Computed values

## Ba2SiP2 (space group P21/c, monoclinic), holes
r2SCAN + spin-orbit coupling results
remark: The undoped crystal's own electrons and holes change the coefficient by 10 μV/K or more up to 10¹⁸ per cm³ at 600 K and up to 10¹⁹ at 900 K, and the second set's often at heavier doping and lower temperature too. Those values, of which some even have their sign reversed, hang on the gap, and on giving electrons and holes the same relaxation time. r2SCAN usually makes a gap too narrow. HSE06 gives these bands a gap of 0.80 eV
Seebeck coefficient at 300 K (doping 1e+18 per cm³): 453 μV/K
Seebeck coefficient at 300 K (doping 1e+19 per cm³): 261 μV/K
Seebeck coefficient at 300 K (doping 1e+20 per cm³): 104 μV/K
Seebeck coefficient at 300 K (doping 1e+21 per cm³): 52 μV/K

## Be2SnSiP4 (space group I-4), electrons
HSE06 + spin-orbit coupling results
Seebeck coefficient at 300 K (doping 1e+18 per cm³): -377 μV/K
Seebeck coefficient at 300 K (doping 1e+19 per cm³): -193 μV/K
Seebeck coefficient at 300 K (doping 1e+20 per cm³): -85 μV/K
Seebeck coefficient at 300 K (doping 1e+21 per cm³): -40 μV/K

## Sr3As2 (space group Pnma, orthorhombic), electrons in the conduction band
r2SCAN + spin-orbit coupling results
Seebeck coefficient at 300 K (doping 1e+18 per cm³): -334 μV/K
Seebeck coefficient at 300 K (doping 1e+19 per cm³): -174 μV/K
Seebeck coefficient at 300 K (doping 1e+20 per cm³): -126 μV/K
Seebeck coefficient at 300 K (doping 1e+21 per cm³): -67 μV/K

## Ga2Te3 (space group Cc), electrons
r2SCAN + spin-orbit coupling results
remark: The undoped crystal's own electrons and holes change the coefficient by 10 μV/K or more up to 10¹⁸ per cm³ at 900 K, and the second set's often at heavier doping and lower temperature too. Those values hang on the gap, and on giving electrons and holes the same relaxation time. r2SCAN usually makes a gap too narrow. HSE06 gives these bands a gap of 1.15 eV
Seebeck coefficient at 300 K (doping 1e+18 per cm³): -459 μV/K
Seebeck coefficient at 300 K (doping 1e+19 per cm³): -269 μV/K
Seebeck coefficient at 300 K (doping 1e+20 per cm³): -116 μV/K
Seebeck coefficient at 300 K (doping 1e+21 per cm³): -49 μV/K

## NaSrAs (space group P-62m), electrons
r2SCAN + spin-orbit coupling results
Seebeck coefficient at 300 K (doping 1e+18 per cm³): -267 μV/K
Seebeck coefficient at 300 K (doping 1e+19 per cm³): -105 μV/K
Seebeck coefficient at 300 K (doping 1e+20 per cm³): -50 μV/K

## Mg3TiO2(BO3)2 (space group Pmc21, orthorhombic), electrons in the conduction band
r2SCAN + spin-orbit coupling results
remark: The electrons are so heavy that they may hop rather than move in bands, which the calculation assumes
Seebeck coefficient at 300 K (doping 1e+18 per cm³): -705 μV/K
Seebeck coefficient at 300 K (doping 1e+19 per cm³): -506 μV/K
Seebeck coefficient at 300 K (doping 1e+20 per cm³): -308 μV/K
Seebeck coefficient at 300 K (doping 1e+21 per cm³): -111 μV/K

## ordered Hg0.5Zn0.5Te (space group Pmn21, orthorhombic), electrons in the conduction band
r2SCAN + spin-orbit coupling results
remark: The undoped crystal's own electrons and holes change the coefficient by 10 μV/K or more up to 10¹⁸ per cm³ at 900 K, and the second set's often at heavier doping and lower temperature too. Those values hang on the gap, and on giving electrons and holes the same relaxation time. r2SCAN usually makes a gap too narrow. HSE06 gives these bands a gap of 0.72 eV
Seebeck coefficient at 300 K (doping 1e+18 per cm³): -133 μV/K
Seebeck coefficient at 300 K (doping 1e+19 per cm³): -44 μV/K

## AlAsO3 (space group R-3), electrons
r2SCAN + spin-orbit coupling results
Seebeck coefficient at 300 K (doping 1e+18 per cm³): -690 μV/K
Seebeck coefficient at 300 K (doping 1e+19 per cm³): -492 μV/K
Seebeck coefficient at 300 K (doping 1e+20 per cm³): -294 μV/K
Seebeck coefficient at 300 K (doping 1e+21 per cm³): -107 μV/K

## double perovskite LiSr2ReO6 (space group I4/m, tetragonal), electrons in the conduction band
r2SCAN + spin-orbit coupling results
Seebeck coefficient at 300 K (doping 1e+18 per cm³): -604 μV/K
Seebeck coefficient at 300 K (doping 1e+19 per cm³): -407 μV/K
Seebeck coefficient at 300 K (doping 1e+20 per cm³): -218 μV/K
Seebeck coefficient at 300 K (doping 1e+21 per cm³): -84 μV/K

## scheelite-type HfSiO4 (space group I41/a, tetragonal), holes
r2SCAN + spin-orbit coupling results
Seebeck coefficient at 300 K (doping 1e+18 per cm³): 715 μV/K
Seebeck coefficient at 300 K (doping 1e+19 per cm³): 517 μV/K
Seebeck coefficient at 300 K (doping 1e+20 per cm³): 321 μV/K
Seebeck coefficient at 300 K (doping 1e+21 per cm³): 144 μV/K

## GeNb2O6 (space group C2/c, monoclinic), holes
r2SCAN + spin-orbit coupling results
Seebeck coefficient at 300 K (doping 1e+18 per cm³): 632 μV/K
Seebeck coefficient at 300 K (doping 1e+19 per cm³): 434 μV/K
Seebeck coefficient at 300 K (doping 1e+20 per cm³): 238 μV/K
Seebeck coefficient at 300 K (doping 1e+21 per cm³): 70 μV/K

## KAuS (space group Cmcm, orthorhombic), holes
HSE06 + spin-orbit coupling results
Seebeck coefficient at 300 K (doping 1e+18 per cm³): 532 μV/K
Seebeck coefficient at 300 K (doping 1e+19 per cm³): 337 μV/K
Seebeck coefficient at 300 K (doping 1e+20 per cm³): 171 μV/K
Seebeck coefficient at 300 K (doping 1e+21 per cm³): 84 μV/K

## Ag2Si2O5 (space group Pbcn, orthorhombic), electrons in the conduction band
HSE06 + spin-orbit coupling results
Seebeck coefficient at 300 K (doping 1e+18 per cm³): -432 μV/K
Seebeck coefficient at 300 K (doping 1e+19 per cm³): -239 μV/K
Seebeck coefficient at 300 K (doping 1e+20 per cm³): -83 μV/K
Seebeck coefficient at 300 K (doping 1e+21 per cm³): -21 μV/K

## LaWBO6 (space group P21, monoclinic), electrons in the conduction band
HSE06 + spin-orbit coupling results
Seebeck coefficient at 300 K (doping 1e+18 per cm³): -686 μV/K
Seebeck coefficient at 300 K (doping 1e+19 per cm³): -488 μV/K
Seebeck coefficient at 300 K (doping 1e+20 per cm³): -291 μV/K
Seebeck coefficient at 300 K (doping 1e+21 per cm³): -100 μV/K

## Tl2Te3 (space group C2/c), electrons
r2SCAN + spin-orbit coupling results
remark: The undoped crystal's own electrons and holes change the coefficient by 10 μV/K or more up to 10¹⁸ per cm³ at 600 K and up to 10¹⁹ at 900 K, and the second set's often at heavier doping and lower temperature too. Those values hang on the gap, and on giving electrons and holes the same relaxation time. r2SCAN usually makes a gap too narrow. HSE06 gives these bands a gap of 0.68 eV
Seebeck coefficient at 300 K (doping 1e+18 per cm³): -394 μV/K
Seebeck coefficient at 300 K (doping 1e+19 per cm³): -206 μV/K
Seebeck coefficient at 300 K (doping 1e+20 per cm³): -90 μV/K
Seebeck coefficient at 300 K (doping 1e+21 per cm³): -34 μV/K

## BaGa2O4 (space group P6322), electrons
r2SCAN + spin-orbit coupling results
Seebeck coefficient at 300 K (doping 1e+18 per cm³): -371 μV/K
Seebeck coefficient at 300 K (doping 1e+19 per cm³): -184 μV/K
Seebeck coefficient at 300 K (doping 1e+20 per cm³): -54 μV/K

## Nd2HgO4 (space group C2/m, monoclinic), holes
HSE06 results
Seebeck coefficient at 300 K (doping 1e+18 per cm³): 720 μV/K
Seebeck coefficient at 300 K (doping 1e+19 per cm³): 522 μV/K
Seebeck coefficient at 300 K (doping 1e+20 per cm³): 327 μV/K
Seebeck coefficient at 300 K (doping 1e+21 per cm³): 145 μV/K

## Rb2PtTe2 (space group Immm, orthorhombic), holes
HSE06 + spin-orbit coupling results
Seebeck coefficient at 300 K (doping 1e+18 per cm³): 542 μV/K
Seebeck coefficient at 300 K (doping 1e+19 per cm³): 345 μV/K
Seebeck coefficient at 300 K (doping 1e+20 per cm³): 164 μV/K
Seebeck coefficient at 300 K (doping 1e+21 per cm³): 76 μV/K

## Ca3AlAs3 (space group Pnma, orthorhombic), holes
HSE06 + spin-orbit coupling results
Seebeck coefficient at 300 K (doping 1e+18 per cm³): 411 μV/K
Seebeck coefficient at 300 K (doping 1e+19 per cm³): 228 μV/K
Seebeck coefficient at 300 K (doping 1e+20 per cm³): 106 μV/K
Seebeck coefficient at 300 K (doping 1e+21 per cm³): 24 μV/K

## BiTeSe (space group C2/m, monoclinic), holes
HSE06 + spin-orbit coupling results
Seebeck coefficient at 300 K (doping 1e+18 per cm³): 407 μV/K
Seebeck coefficient at 300 K (doping 1e+19 per cm³): 236 μV/K
Seebeck coefficient at 300 K (doping 1e+20 per cm³): 112 μV/K
Seebeck coefficient at 300 K (doping 1e+21 per cm³): 38 μV/K

## Ca2(CO3)F2 (space group Pbcn, orthorhombic), electrons in the conduction band
r2SCAN + spin-orbit coupling results
Seebeck coefficient at 300 K (doping 1e+18 per cm³): -727 μV/K
Seebeck coefficient at 300 K (doping 1e+19 per cm³): -528 μV/K
Seebeck coefficient at 300 K (doping 1e+20 per cm³): -331 μV/K
Seebeck coefficient at 300 K (doping 1e+21 per cm³): -141 μV/K

## stibioclaudetite (SbAsO3) (space group P21/c, monoclinic), holes
HSE06 + spin-orbit coupling results
Seebeck coefficient at 300 K (doping 1e+18 per cm³): 716 μV/K
Seebeck coefficient at 300 K (doping 1e+19 per cm³): 518 μV/K
Seebeck coefficient at 300 K (doping 1e+20 per cm³): 320 μV/K
Seebeck coefficient at 300 K (doping 1e+21 per cm³): 128 μV/K

## Sm2O2Se (space group P-3m1, trigonal), electrons in the conduction band
HSE06 results
Seebeck coefficient at 300 K (doping 1e+18 per cm³): -485 μV/K
Seebeck coefficient at 300 K (doping 1e+19 per cm³): -290 μV/K
Seebeck coefficient at 300 K (doping 1e+20 per cm³): -118 μV/K
Seebeck coefficient at 300 K (doping 1e+21 per cm³): -34 μV/K

## ilmenite-type MgSnO3, electrons in the conduction band
r2SCAN + spin-orbit coupling results
Seebeck coefficient at 300 K (doping 1e+18 per cm³): -348 μV/K
Seebeck coefficient at 300 K (doping 1e+19 per cm³): -164 μV/K
Seebeck coefficient at 300 K (doping 1e+20 per cm³): -46 μV/K